DFT results

Compound & Symmetry & System & Theory & Remark & Result \\
\hline
Pt$_{4}$ZnCuAl$_{2}$ & Cmmm & - & DFT-PBEsol & - & volume 13.8 Å³/atom \\
Ti$_{2}$C & Cmcm & - & SCAN & - & calculated band gap 0.00 eV \\
SrYAu2Cu2 & P-3m1 & - & DFT-r2SCAN & - & density 8.783 g/cm³; mean distance to the nearest neighbour 2.784 Å; lattice constant a 4.460 Å; lattice constant c 7.658 Å; mean distance from the Cu site to its 3 nearest neighbours 2.575 Å \\
Ga$_{4}$Te$_{3}$Se$_{3}$ & P1 & - & DFT (LDA) & - & volume 26.8 Å³/atom \\
ZrTi$_{4}$HfN$_{6}$ & P3m1 & - & DFT-PBEsol & - & elastic constant C33 490.2 GPa; elastic constant C44 216.6 GPa; Poisson's ratio (Hill average) 0.233; longitudinal speed of sound in a polycrystal 8.417 km/s; transverse speed of sound in a polycrystal 4.965 km/s; elastic Debye temperature 758.3 K \\
VPd3Se4 & P-43m & - & DFT-PBEsol & - & volume 23.8 Å³/atom \\
AlPt$_{2}$Ga & I4/mmm & - & WC & - & volume 14.6 Å³/atom \\
LuAg2In & Fm-3m & - & DFT-PBEsol & - & phonon-limited resistivity at 300 K 17.9 μΩ cm \\
Hf3Pt2SSe9 & P3m1 & - & DFT-HSE06 & - & calculated smallest direct gap 1.637 eV \\
Ga$_{3}$BN$_{2}$P$_{2}$ & P3m1 & - & MACE-MPA-0 (machine-learned potential) & - & lowest optical phonon at the zone centre (negative if imaginary) 60.04 cm⁻¹ \\
MoCoAl$_{5}$ & P4/mmm & - & PET-OMat-S (machine-learned potential) & - & bulk modulus 134 GPa \\
Mg2CdZnS4 & R3m & - & PBEsol+D3(BJ) & - & formation energy -1.20 eV/atom \\
AsCl2Br & P1 & at 6 GPa & HLE17 & - & calculated band gap 2.21 eV \\
NaHSe & P2$_{1}$/m & - & CAM-B3LYP & - & calculated smallest direct gap 6.274 eV; shear modulus (Hill average) 5.91 GPa; Young's modulus (Hill average) 15.92 GPa; Poisson's ratio (Hill average) 0.347; longitudinal speed of sound in a polycrystal 2.964 km/s; transverse speed of sound in a polycrystal 1.433 km/s \\
MnFeAuC & P2/m & - & rev-vdW-DF2 & doubtful: it includes the strain energy of another functional's geometry & energy of mixing from Mn2AuC and Fe2AuC in the R-3m structure -6.423 meV/atom \\
ZrTe2 & C2/m & - & DFT-r2SCAN & - & mean distance from the Te site to its 3 nearest neighbours 2.901 Å \\
Mn2Fe2Ni & I4mm & -0.5% uniaxial strain along [001] & DFT-HSE06 & - & volume 14.1 Å³/atom \\
TaNb$_{2}$Ru$_{2}$N$_{5}$ & P3m1 & - & DFT-HSE06 & doubtful: it includes the strain energy of another functional's geometry & formation energy -0.22 eV/atom \\
Y2Mn2CoRuGe4 & C222 & - & DFT-HSE06 & - & formation energy -0.64 eV/atom \\
Rb3SbF6 & R3 & - & r2SCAN+D4 & - & static dielectric constant 7.7 \\
Pd$_{2}$PtIn$_{3}$ & P$\bar{3}$m1 & - & DFT-HSE06 & - & density of states within about 0.4 eV of the Fermi level 0.264 states/eV per atom; energy of mixing from PdIn and PtIn in the Pm-3m structure -16.87 meV/atom \\
Pb$_{5}$S$_{3}$Se$_{2}$ & R$\bar{3}$m & -3% uniaxial strain along [0001] & SevenNet-l3i5 (machine-learned potential) & - & lowest optical phonon at the zone centre (negative if imaginary) 17.73 cm⁻¹ \\
B$_{4}$AsP$_{3}$ & P$\bar{4}$3m & - & PET-OMAD-S (machine-learned potential) & - & bulk modulus 152 GPa \\
TiNi2Al9 & P-1 & - & optB86b-vdW & - & density of states within about 0.4 eV of the Fermi level 0.473 states/eV per atom \\
Ta$_{5}$Fe & P4/mmm & - & HSEsol & - & elastic constant C13 158.3 GPa; elastic constant C33 286.5 GPa; elastic constant C44 57.23 GPa; largest spin moment on one atom 2.347 μB; Poisson's ratio (Hill average) 0.353; longitudinal speed of sound in a polycrystal 4.210 km/s \\
AgPbTeF & P4/nmm & at 6 GPa & DFT-r2SCAN & - & lowest optical phonon at the zone centre (negative if imaginary) 47.94 cm⁻¹; mean electronic relative permittivity 10.24; long-wavelength refractive index (mean over directions) 3.201 \\
B$_{4}$PNSb$_{2}$ & R3m & - & DFT-r2SCAN & - & volume 13.6 Å³/atom \\
HfWTi$_{2}$C$_{4}$ & R3m & - & DFT-PBEsol & - & lowest optical phonon at the zone centre (negative if imaginary) 94.02 cm⁻¹ \\
Sn$_{2}$PbSiO$_{8}$ & C2/m & on the lattice of Sn2GeSiO8 & DFT-HSE06 & - & calculated smallest direct gap 3.192 eV \\
MoTaNbC3 & P-3m1 & - & PET-OMat-S (machine-learned potential) & - & bulk modulus 305 GPa \\
Cu2Hg2Ga2TeS5 & P1 & - & r2SCAN+D3(BJ)+SOC & - & formation energy -0.51 eV/atom \\
Ca4Zn4Si3Ge & Imm2 & - & DFT-PBEsol & - & bulk modulus 58 GPa \\